Simulation summary

## CaMgSi₂O₆ in the amorphous state, reaction Ca-O + H2 → Ca-H + H-O of one molecule with one Ca-O bond, bond length 2.47 Å (representative site), attacked Ca bonded to 5 O, leaving O bonded to 1 Si, 2 Mg and 1 Ca, angles to the bond 92°, 97° and 117°
r2SCAN on r2SCAN+rVV10 geometries results
remark: not checked against measurements; a learned potential made the glass; the search is unsure in glasses with a metal; includes a lasting rearrangement of the glass
pre-reaction complex (PRC) formation energy from the free gas molecule and the empty glass host: 0.11 eV